First-principles data

According to r²SCAN, cubic FeRu3 [Pm-3m, #221] has a volume per atom of 13.2 Å³ per atom.
At the r²SCAN level, trigonal Fe2AlSn [P-3m1, #164] (remark: the magnetic order is undecided) shows a magnetic moment of 1.21 μB per atom.
At the G0W0 from r2SCAN, before the exciton level, trigonal Hg5W18O54 [P31m, #157] shows a theoretical G0W0 band gap without excitonic effects of 2.12 eV.
At the r²SCAN level, Ti5MoAl2 [I4/mmm] shows a bulk modulus B of 130 GPa.
According to r2SCAN+DMFT at 600 K with a fixed double counting, cubic Co3GaC [Pm-3m, #221] has a share of the density of states projected onto magnetic ions at the poorer gap edge in dynamical mean-field theory (0 if there is no gap or a wide band sets it) of 0.00 % and a mean persistent Co moment (DMFT) of 0.21 μ_B.
According to r2SCAN+rVV10, PF3 [P63] has a D_calc of 1.95 g cm⁻³, an E_compound − E_competing phases of 66 meV atom⁻¹ and a cohesive energy of the solid of 4.03 eV/atom.
At the r2SCAN+U level, orthorhombic Ni2ZrO5 [Pbam, #55] shows a maximum atomic magnetic moment μ_max of 1.60 μ_B, a magnetic polarization J of 0.00 T and an E(lowest non-FM order) − E(FM) of -1 meV per magnetic atom.
According to r²SCAN, the (102) monoclinic Co3NiAlSi3 surface [P21, #4] (no spin) has a WF of 4.84 eV.
At the r²SCAN level, orthorhombic BaMnSc2S5 [Cmc21, #36] shows a volume per atom of 21.8 Å³ per atom.
At the r2SCAN+rVV10 level, trigonal Zn3InBi3 [P3m1, #156] shows a D_calc of 7.45 g cm⁻³, an E_compound − E_competing phases of 165 meV atom⁻¹, a cohesive energy of the solid of 2.04 eV/atom and a Fermi-level density of states of 0.22 per eV per atom.
At the HSE06 level, monoclinic K3Ni2SbO6 [C2/m, #12] shows a theoretical direct gap E_g^dir of 4.31 eV.
According to r²SCAN, monoclinic Cu2FeGaS4 [P21, #4] has a theoretical E_gap of 0.67 eV.
According to r²SCAN, Al2C [R-3m] has a volume per atom of 13.2 Å³ per atom.
At the r2SCANh level, tetragonal MnRuO4 [I41md, #109] shows a maximum atomic magnetic moment μ_max of 2.55 μ_B and a magnetic polarization J of 0.00 T.
At the HSE06 level, monoclinic CaScAlSiO6 [P21/c, #14] shows a theoretical direct gap E_g^dir of 7.03 eV.
According to r2SCAN+rVV10, monoclinic RuV2O7 [C2/m, #12] has a volume per atom of 13.5 Å³ per atom.